Calculated properties

rev-vdW-DF2 predicts that CaBi (space group P63/mmc) has a density of 6.16 g/cm³, an energy above competing phases of 15 meV/atom and a states at Fermi level of 0.11 per eV per atom.
r2SCAN meta-GGA predicts that LaPd4Au (space group F-43m) has a density of 11.52 g/cm³, an energy above competing phases of 28 meV/atom, a cohesive energy of 4.58 eV/atom and a states at Fermi level of 0.53 per eV per atom.
r2SCAN meta-GGA predicts that Li4MgZr15N20 (space group P4/m) has a density of 6.14 g/cm³, an energy above competing phases of 20 meV/atom, a cohesive energy of 6.49 eV/atom and a states at Fermi level of 0.13 per eV per atom.
r2SCAN meta-GGA gives VNiB (space group Pnma) a density of 7.09 g/cm³, an energy above competing phases of 37 meV/atom, a cohesive energy of 5.75 eV/atom and a states at Fermi level of 0.19 per eV per atom.
r2SCAN meta-GGA gives Ba2Ni2Cu (space group R-3m) a density of 5.29 g/cm³, an energy above competing phases of 5 meV/atom and a states at Fermi level of 0.58 per eV per atom.
r2SCAN meta-GGA gives FeIr (space group Pm-3m) a density of 15.41 g/cm³, an energy above competing phases of -56 meV/atom, a cohesive energy of 6.09 eV/atom and a states at Fermi level of 0.24 per eV per atom.
r2SCAN+U predicts that Y2Cu2O5 (space group Pna21) has a density of 5.42 g/cm³ and an energy above competing phases of 20 meV/atom.
r2SCAN meta-GGA gives Ca3As2O6 (space group P21/c) a density of 3.54 g/cm³, an energy above competing phases of -9 meV/atom and a cohesive energy of 5.10 eV/atom.
r2SCAN meta-GGA predicts that Na2CuAsSe2S2 (space group C2) has a density of 3.61 g/cm³, an energy above competing phases of 34 meV/atom and a cohesive energy of 3.13 eV/atom.
r2SCAN+rVV10 gives LiYMg18Se20 (space group P3m1) a density of 4.24 g/cm³, an energy above competing phases of 22 meV/atom and a cohesive energy of 3.81 eV/atom.
r2SCAN+rVV10 predicts that MgGa2SiAs4 (space group Pmn21) has a density of 4.45 g/cm³, an energy above competing phases of 17 meV/atom and a cohesive energy of 3.53 eV/atom.
r2SCAN+rVV10 predicts that Be2SiS4 (space group P-42m) has a density of 2.37 g/cm³, an energy above competing phases of 20 meV/atom and a cohesive energy of 4.56 eV/atom.